Computed values

Within r2SCAN, Ti segregated at the Σ9 (221)[1-10] symmetric tilt grain boundary in fcc Cu (solute coverage of one atom per 0.77 nm²) (remark: not checked against measurements) is found to have a surface segregation energy from a substitutional site in bulk Cu, solute at its most stable site on either fracture surface (negative if bound) of -0.27 eV. Within r2SCAN, Cl segregated to the coincidence interface between Cu(001) and TiN(001) (A = 0.83 nm² per solute, coincidence lattice of 13:9 surface meshes, azimuthal rotation 33.7°, TiN strained by 1.5% and 1.5%) (remark: not checked against measurements; an idealized interface, with no sites tried inside the TiN; a lower, rearranged form on a fracture surface isn't counted; a lower, rearranged form isn't counted) is found to have an E_seg^FS, solute from a bulk substitutional site in Cu to the TiN fracture surface (negative = binding) of -4.33 eV. Within r2SCAN, interfacial Ru in the Cu(111)/Ta-TaN(0001) coincidence interface (Ta-terminated TaN, WC structure type) (A = 0.66 nm² per solute, coincidence lattice of 4:3 surface meshes, azimuthal rotation 30°, TaN strained by -0.6% and -0.6%) (remark: not checked against measurements; an idealized interface, with no sites tried inside the TaN; the host has moments that may be an artifact; the conductor would break within itself first) is found to have a free-surface segregation energy of a substitutional solute in copper, segregated to the Cu fracture surface (negative if bound) of 0.15 eV.